Computed values

Ti₃AlC₂/6H-SiC (0001) stack
functional: r2SCAN
interface energy per unit area: -1.74 J m⁻²

Ta₃B₄/Si (111) stack
functional: r2SCAN
interface energy per unit area: 1.59 J m⁻²

NiAl on BP(001)
functional: r2SCAN
interface energy per unit area: 1.70 J m⁻²

V₂C/AlGaN₂ (0001) stack
functional: r2SCAN
interface energy per unit area: 1.09 J m⁻²

ScIr/CdS (0001) stack
functional: r2SCAN
interface energy per unit area: -0.15 J m⁻²

TiSi/Si (111) stack, with interfacial Zn
functional: r2SCAN
interface energy per unit area: 1.32 J m⁻²

VAu₂/CdZnTe₂ (001) stack
functional: r2SCAN
interface energy per unit area: 0.65 J m⁻²

YB₁₂/AlGaN₂ (10-10) stack
functional: r2SCAN
interface energy per unit area: 1.98 J m⁻²

ScAg₄/Si (001) stack
functional: r2SCAN
interface energy per unit area: 0.51 J m⁻²

ErSi/Si (001) stack, with interfacial Mg
functional: r2SCAN
interface energy per unit area: 0.92 J m⁻²

TiB/diamond (001) stack
functional: r2SCAN
interface energy per unit area: 3.30 J m⁻²

YAg/CdTe (001) stack
functional: r2SCAN
interface energy per unit area: -0.90 J m⁻²

GdB₆/c-BN (001) stack
functional: r2SCAN
interface energy per unit area: 3.63 J m⁻²

VZn3 on Si(001)
functional: r2SCAN
interface energy per unit area: 1.05 J m⁻²

IrSi/Si (110) stack, with interfacial As
functional: r2SCAN
interface energy per unit area: 1.04 J m⁻²

Ca₃Au/β-Ga₂O₃ (001) stack
functional: r2SCAN
interface energy per unit area: -3.86 J m⁻²

NbAu₂/6H-SiC (0001) stack
functional: r2SCAN
interface energy per unit area: 1.64 J m⁻²

HfRu on α-Ga2O3(0001)
functional: r2SCAN
interface energy per unit area: -0.04 J m⁻²

Nb₃Ga₂/ZnO (000-1) stack
functional: r2SCAN
interface energy per unit area: -0.06 J m⁻²

TiSe/AlN (000-1) stack
functional: r2SCAN
interface energy per unit area: 1.63 J m⁻²

NbAl3 on AlAs(110)
functional: r2SCAN
interface energy per unit area: 1.58 J m⁻²

Ti₂Ga/4H-SiC (000-1) stack
functional: r2SCAN
interface energy per unit area: 1.14 J m⁻²

HfC on BAs(001)
functional: r2SCAN
interface energy per unit area: 1.16 J m⁻²

ScGa/Ge (110) stack
functional: r2SCAN
interface energy per unit area: -0.37 J m⁻²

ZrZn on CdSe(10-10)
functional: r2SCAN
interface energy per unit area: -0.31 J m⁻²

NiB/Ga₂AsSb (001) stack
functional: r2SCAN
interface energy per unit area: 0.85 J m⁻²

ScRe2 on GaN(10-10)
functional: r2SCAN
interface energy per unit area: 0.87 J m⁻²

PtGa2 on ZnO(0001)
functional: r2SCAN
interface energy per unit area: 0.97 J m⁻²

HfGe₂/diamond (001) stack
functional: r2SCAN
interface energy per unit area: 2.72 J m⁻²

Pd₂As/3C-SiC (001) stack
functional: r2SCAN
interface energy per unit area: 0.82 J m⁻²

ScAs on Si(110)
functional: r2SCAN
interface energy per unit area: 0.99 J m⁻²

YB₂/β-Ga₂O₃ (001) stack
functional: r2SCAN
interface energy per unit area: -2.66 J m⁻²